DFT results

Q: What does DFT-PBEsol give for Si incorporated on the Sn sublattice (Si_{Sn}) in NiAs-type PtSn [#194] (1 out of 24)?
A: The substitution energy is 0.19 eV.

Q: What does DFT-r2SCAN give for Ge incorporated on the In sublattice (Ge_{In}) (14-fold site) in Y₅AgIn₄ [#123] (1 out of 16)?
A: The substitution energy is -0.06 eV.

Q: What does DFT-PBEsol give for Au incorporated on the Zn sublattice (Au_{Zn}) (site 1 of 2) in InZnBr₃ [#1] (1 out of 6)?
A: The substitution energy is 2.26 eV.

Task: estimate the DFT-HSE06 result for Sb incorporated on the Ge sublattice (Sb_{Ge}) in ordered Si₀.₅Ge₀.₅ [#58] (1 out of 16) (remark: doubtful: it includes the strain energy of another functional's geometry).
Answer: substitution energy 1.25 eV

Q: What does PET-OMat-S (machine-learned potential) give for Ir substituting for Rh (site 2 of 2) in SrRh2P2 [P3221] (1 in 12)?
A: The substitution energy is 0.15 eV.

Task: estimate the DFT (LDA) result for I incorporated on the Se sublattice (I_{Se}) (6-fold site) in Sb₂Se₂Te [#160] (1 out of 14) (remark: doubtful: it includes the strain energy of another functional's geometry).
Answer: substitution energy 0.43 eV

Task: estimate the DFT (LDA) result for Sb incorporated on the Sn sublattice (Sb_{Sn}) (site 2 of 3) in ordered Sn₀.₅Ge₀.₅Te [#5] (1 out of 9) (remark: doubtful).
Answer: substitution energy 0.71 eV

Task: estimate the r2SCAN+D3(BJ)-ATM result for S substituting for N (site 1 of 3) in HfZrCN [P3m1] (1 in 9).
Answer: substitution energy 1.88 eV

Task: estimate the DFT-HSE06 result for Ti substituting for Si (site 3 of 3) in open-framework Si (Si24) [Cmcm] (1 in 36).
Answer: substitution energy 2.11 eV

Q: What does BEEF-vdW give for Ga incorporated on the Zn sublattice (Ga_{Zn}) (7-fold site) in La₂Zn₆Ge₃ [#189] (1 out of 18) (remark: doubtful: it includes the strain energy of another functional's geometry)?
A: The substitution energy is 0.38 eV.

Task: estimate the DFT-HSE06 result for Ta incorporated on the Hf sublattice (Ta_{Hf}) in hafnium diantimonide [#140] (1 out of 8).
Answer: substitution energy 1.12 eV

Task: estimate the WC result for Pb incorporated on the Ag sublattice (Pb_{Ag}) in AgCuZnGeTe₄ [#82] (1 out of 4) (remark: doubtful: it includes the strain energy of another functional's geometry).
Answer: substitution energy 0.42 eV

Task: estimate the r2SCAN+rVV10 result for Hg incorporated on the Tl sublattice (Hg_{Tl}) in RbTlI₂ [#160] (1 out of 7).
Answer: substitution energy 1.74 eV

Task: estimate the DFT-HSE06 result for P incorporated on the N sublattice (P_{N}) (next to 6 Nb) in TiNb₂N₃ [#187] (1 out of 12).
Answer: substitution energy 3.08 eV

Task: estimate the MACE-MPA-0 (machine-learned potential) result for Ga incorporated on the Ge sublattice (Ga_{Ge}) (4-fold site) in germanium monosulfide [#38] (1 out of 12) (remark: doubtful: it includes the strain energy of another functional's geometry).
Answer: substitution energy -0.03 eV

Task: estimate the DFT-r2SCAN result for Ga incorporated on the Sn sublattice (Ga_{Sn}) (site 6 of 7) in Sn₇Ge₂Si₅ [#44] (1 out of 14).
Answer: substitution energy -0.29 eV

Q: What does OFR2 give for Sc substituting for Fe in hcp Fe [P63/mmc] (1 in 36) (remark: doubtful: it includes the strain energy of another functional's geometry)?
A: The substitution energy is 1.58 eV.

Task: estimate the DFT-HSE06 result for In incorporated on the Ga sublattice (In_{Ga}) (site 1 of 5) in ordered Ga₀.₆₂₅Al₀.₃₇₅P₀.₃₇₅As₀.₆₂₅ [#156] (1 out of 15) (remark: doubtful: it includes the strain energy of another functional's geometry).
Answer: substitution energy 0.25 eV

Task: estimate the r2SCAN+D3(BJ)-ATM result for Y incorporated on the Ba sublattice (Y_{Ba}) (site 3 of 4) in Ba₇In₃O₂ [#10] (1 out of 14).
Answer: substitution energy -0.25 eV

Task: estimate the DFT-HSE06 result for Fe substituting for V (next to 3 Ge and 7 Si) in V2Mo2Ge3Si5 [Amm2] (1 in 6).
Answer: substitution energy 2.05 eV

Task: estimate the r2SCAN+rVV10 result for S incorporated on the Se sublattice (S_{Se}) in ordered Ga₁.₅Al₀.₅Se₀.₅Te₂.₅ [#8] (1 out of 5) (remark: doubtful: it includes the strain energy of another functional's geometry).
Answer: substitution energy -0.22 eV

Task: estimate the DFT-HSE06 result for Li incorporated on the Mg sublattice (Li_{Mg}) in ordered Cs₀.₅Rb₀.₅MgBi [#99] (1 out of 8) (remark: doubtful: it includes the strain energy of another functional's geometry).
Answer: substitution energy 0.58 eV

Q: What does PET-OMat-S (machine-learned potential) give for Hf incorporated on the Nb sublattice (Hf_{Nb}) in ordered Ta₀.₅Nb₀.₅Mo₃ [#123] (1 out of 4)?
A: The substitution energy is 0.14 eV.

Q: What does DFT-r2SCAN give for In incorporated on the Al sublattice (In_{Al}) in W₃Al [#223] (1 out of 8)?
A: The substitution energy is 1.97 eV.

Task: estimate the DFT-HSE06 result for Zr substituting for Hf in HfIrRhSn [I-4m2] (1 in 8).
Answer: substitution energy -0.02 eV

Q: What does DFT-r2SCAN give for Hf incorporated on the Zr sublattice (Hf_{Zr}) in CrB-type zirconium monosilicide (1 out of 12)?
A: The substitution energy is 0.28 eV.

Task: estimate the DFT-HSE06 result for Na incorporated on the Li sublattice (Na_{Li}) (site 2 of 2) in Li₂LaYTe₄ [#10] (1 out of 8).
Answer: substitution energy 0.07 eV

Task: estimate the r2SCAN+D3(BJ) result for Al incorporated on the In sublattice (Al_{In}) (site 5 of 5) in ordered In₀.₆₂₅Ga₀.₃₇₅Se [#156] (1 out of 15).
Answer: substitution energy -0.44 eV

Task: estimate the N12 result for Be substituting for Al (site 2 of 3) in Ga2Al3PAs4 [R3m] (1 in 21) (remark: doubtful: it includes the strain energy of another functional's geometry).
Answer: substitution energy 1.14 eV

Task: estimate the DFT-PBEsol result for Zn substituting for In in Pt4Pd5In4 [P-1] (1 in 8).
Answer: substitution energy 0.15 eV

Q: What does DFT-HSE06 give for Ba substituting for Sr in SrYGa4 [I-4m2] (1 in 5)?
A: The substitution energy is 0.33 eV.

Q: What does DFT-HSE06 give for Au incorporated on the Pt sublattice (Au_{Pt}) (next to 9 Cu and 3 Pt) in PtCu [#26] (1 out of 12)?
A: The substitution energy is 0.18 eV.